Simulation summary

According to PBEsol+SOC, potassium nickel chloride (K2NiCl5) (space group I4mm) has a largest single-site spin moment (m_max) of 0.651 Bohr magnetons and a maximum absolute local orbital moment of 0.019 Bohr magnetons.